Computed values

| Formula | Symmetry | System | Functional | Remark | Result |
|---|---|---|---|---|---|
| MgZnSe2 | P-4m2 | Ge on Se's site, an ordered alloy | DD-RSH-CAM | - | photoluminescence linewidth at 300 K for recombination of a conduction-band electron with the defect in charge state +1 0.44 eV |
| quartz (silicon(IV) oxide) | #154 | copper at an interstitial site adjacent to a hafnium dopant on a silicon site, charge +2, spin 1/2, about C1 symmetry, nucleus: O with 2 Si at 1.65 to 1.66 Å and 1 Cu at 2.24 Å, 2.24 Å from the atom with the most spin | PBEsol on HSE06 geometries | the sign means little, as η is near 1 | ¹⁷O quadrupolar coupling constant C<sub>Q</sub> -4.22 MHz |
| hafnon (hafnium(IV) silicate) | - | silicon-on-hafnium antisite adjacent to a lanthanum dopant on a hafnium site, ground-state configuration in each charge state | r2SCAN meta-GGA | the pair may not be bound; not checked against measurements | lowest principal value of the defect elastic dipole, q = -3, Fermi energy at the valence-band maximum (expansion positive) 39.4 eV; intermediate principal value of the force dipole tensor (elastic dipole, positive for dilation of the crystal) in the -3 charge state, E<sub>F</sub> at the valence band top 43.6 eV; largest principal value of the elastic dipole tensor in charge state -3 with the Fermi level at the VBM (positive for lattice expansion) 47.8 eV |
| hydroxylated monoclinic HfO2(001), with 7.6 bridging OH per nm² | - | reaction O-H* + O-SiH3* → (O)2SiH2* + H2 (later ligand exchange; following O-H* + SiH3(NiPr2) → O-SiH3* + HNiPr2; the grafted Si is bonded to one O of the surface), 1.06 nm² cell | r²SCAN+rVV10 | may be largely strain | final-state Si–O bond length (new bond) 1.73 Å |